Q: What does r²SCAN+rVV10 give for the 119Sn Mössbauer spectrum of Sn2GeF8 [C2/m]?
A: The tin isomer shift referenced to SnO₂ or CaSnO₃ is 3.85 mm/s, the Mössbauer quadrupole splitting of tin is 1.95 mm/s, the main component Vzz of the EFG tensor at Sn is -23.4 ×10²¹ V/m² and the ηQ(Sn) is 0.20.

Task: estimate the r2SCAN result for Na₂CuF₄ [P2₁/c, monoclinic].
Answer: nearest-neighbour Cu–F distance 1.88 Å and nearest-neighbour Na–F distance 2.23 Å